Calculated properties

r2SCAN+rVV10 gives a C atom (in C2H5Zn; bonded to 3 H and C) of the adsorbed product of the step ZnEt2 → ZnEt* + Et* on uncovered (111) face of silver (coverage 0.87 per nm²) (remark: the product may have lower forms) a min. C-H bond distance of 1.09 angstrom, a maximum C–H bond length of 1.10 angstrom, a r(C-C) of 1.53 angstrom and a vertical position with respect to the top non-H surface atom prior to adsorption of 4.0 angstrom. r²SCAN predicts that Pd on In's site in InAl3As4 (space group P-43m) (an ordered alloy) has a Q$_{Bader}$(Pd), q = +2 of -0.04 e, a Q$_{Bader}$(Pd), q = -2 of -0.17 e and a Q$_{Bader}$(Pd), q = -3 of -0.31 e. ωB97M-V/SMD//B3LYP-D4 with no outer waters predicts that the aqueous conversion of [Hg(C3H4N2)2(H2O)2]²⁺ (distorted seesaw, singlet, ligand bound by 2 ring N, protonated at ring N ×2) to [Hg(C3H4N2)2]²⁺ (linear, singlet, ligand bound by 2 ring N, protonated at ring N ×2) (balanced by liquid water; ligand, in any protonation state: pyrazole) (remark: not checked against measurements) has a standard Gibbs free energy change at 25 °C of 10.1 kJ mol⁻¹. rev-vdW-DF2 predicts that an ordered monolayer of the amine C8H19N (R-NH2 → RNH2*, R = octyl) on clean Pt(111) single-crystal surface (remark: not checked against measurements; a small difference, which magnifies errors) has a differential reaction energy per molecule from 3.75 to 4.28 molecules/nm² (negative = favorable) of -1.0 eV and a differential reaction energy per molecule from 4.28 to 5.00 molecules/nm² (negative = favorable) of -0.9 eV. r2SCAN ΔSCF on r2SCAN+rVV10 geometries gives a C atom (bonded to 3 H and Pt; C-Pt 2.03 Å) of intact adsorbed Pt(MeCp)Me3 on bare (110) face of GaAs (coverage 0.74 per nm²) (remark: not checked against measurements; partly dissociated, with a bond stretched by over 18%) an initial-state part of the C 1s shift (relative to C bonded to 3 H and Pt in gaseous Pt(MeCp)Me3) of 1.74 eV. PBEsol on HSE06 geometries predicts that interstitial H next to an Al atom occupying a Si lattice site in zircon-type ZrSiO$_4$ (charge +1, spin 1/2, about C1 symmetry, nucleus: O with 1 Si at 1.63 Å and 2 Zr at 2.12 to 2.33 Å, 2.85 Å from the atom with the most spin) (remark: the sign means little, as η is near 1) has an e²qQ/h for ¹⁷O of 2.30 MHz. r²SCAN gives a Zn atom (neighbours O at 1.89, 1.95 and 2.02 Å; H at 1.71 Å; nearest metal Zn at 2.86 Å; 1.71 Å from the defect) at interstitial H (charge -1; as H on metal; nearest metals Zn at 1.7 Å, Zn at 1.8 Å, Zn at 1.9 Å, Zn at 2.4 Å and Ga at 3.1 Å) in amorphous In-Ga-Zn oxide (In:Ga:Zn = 1:3:6) (remark: not checked against measurements; a learned potential made the glass; usually not the lowest form at this charge; includes a lasting rearrangement of the glass; without the cell's charged background, about 0.2 eV higher per unit of positive charge; with the core hole its sign may differ) an initial-state chemical shift of the Zn 1s binding energy from its mean in the defect-free film of 0.59 eV and an initial-state Zn 1s core-level binding energy shift relative to the same atom in the defect-free structure of 0.24 eV. HSE gives an O vacancy with added N near the interface of amorphous HfO2 on amorphous In2O3 (2.0 Å into the amorphous HfO2 from interface 1) (remark: one site in one model; the defect moves or rebonds away from this site) a total spin magnetic moment (q = +4) of 1 μB, a distance from the N atom to its nearest bonded neighbor, O, in the +4 charge state of 1.326 angstrom, an intrinsic atomic orbital (IAO) partial charge of N in charge state +4 of 0.11 e and a maximum on-site spin moment from Hirshfeld partitioning, on N, charge state +4 of 0.54 μB.